DFT results

Formula, Space group, System, Method, Result
sodium zinc fluoride NaZnF3, R3c, -, DFT-LDA, average electron effective mass 0.46 m₀
LuAu2Sn intermetallic, Fm-3m, -, MACE-MPA-0 (machine-learned potential), incompressibility 95 GPa
Hf7AlC2N2, Pmm2, under biaxial strain of -1.5% in the (001) plane, PET-OMAD-S (machine-learned potential), mean atomic volume 15 Å³/atom
sodium mercury gallium sulfide NaHg2GaS4, Ama2, -, GGA-PBEsol, average electron effective mass 0.07 m₀
Ba2TlSbO6, P4/mmm, "P4/mmm-ordered, unlike-pair fraction 33%", GGA-PBEsol, total energy with respect to the Fm-3m-ordered phase 57.82 meV atom⁻¹
manganese rhodium germanide Mn2Rh3Ge, P-3m1, at p = 6 GPa, r2SCAN meta-GGA, magnetic moment 1.5 μ_B/atom
Hg4ZnSeTe4, I-4m2, under biaxial strain of +2% in the (001) plane, r2SCAN meta-GGA, perpendicular strain ε_⊥ along the (001) normal -2.771 %
Hf3TiFe2, Amm2, -, BLYP, magnetic moment 0.1 μ_B/atom